Computed values

1. Al3Zr in I4/mmm, Al-Zr divacancy, D023 structure: DFT-PBEsol (remark: the same calculation in r2SCAN missed its lab check on diffusion in compounds) effective formation energy (stoichiometric crystal at 300 °C) 3.10 eV
2. hexagonal NbSi2 in P6_222, No. 180, substitutional Nb on the Si sublattice paired with a single Si vacancy: DFT-r2SCAN (remark: this method missed its lab check on diffusion in compounds) effective formation energy (stoichiometric crystal at 300 °C) 4.40 eV
3. Cu vacancy on Al-terminated C2/m CuAl(11-1), reconstructed within the 1×1 surface cell to the lowest energy found, bulk cell angle β = 125°: RPBE (remark: not checked against measurements; its lowest form is Al vacancy plus Al on Cu's site; this form of the face wouldn't be stable in equilibrium) effective formation energy (against the bulk, stoichiometric crystal at 300 °C) -0.08 eV
4. V_Si on Si-terminated C40-TaSi2(10-10), lowest-energy surface reconstruction found within the (1×1) cell: DFT-r2SCAN (remark: not checked against measurements; a lower form of the defect may exist; this form of the face wouldn't be stable in equilibrium) effective formation energy (against the bulk, stoichiometric crystal at 300 °C) 0.27 eV